Simulation summary

We ran r2SCAN meta-GGA on SnPd2La2As [#187] (at the lattice parameters of La2Pd2GeAs) and found that its mean NN distance is 2.743 Å and its ⟨dNN⟩ (Sn site, 3-fold coordination) is 2.522 Å.
We ran DFT (PBEsol) on SrSnO3 [Cmcm] and found that its bulk modulus K is 136 GPa.
When RhIrMo2 [#123] (biaxially strained by +1.6% in the (001) plane) is calculated with DFT (PBEsol), the frequency of the lowest Γ-point optical mode (negative values denote imaginary frequencies) is 121.3 cm⁻¹.
When Mg3Be4Se2Te5 [#160] is calculated with DFT (PBEsol), the bulk modulus K is 50 GPa.
We ran SG4 on Ga5InNPSb4 [#25] and found that its density of states within about 0.4 eV of the Fermi energy is 0.087 states/eV per atom.
We ran DFT (PBEsol) on Hg2SnTeSSe [#4] (pressure: 2 GPa) and found that its atomic volume is 23.9 Å³ per atom.
We ran r2SCAN meta-GGA on RbBiO2 [C2/c] and found that its E_form is -1.47 eV per atom.
We ran RS-DDH on Ba3Na3AsSb2 [#189] and found that its calculated minimum direct band gap is 1.302 eV.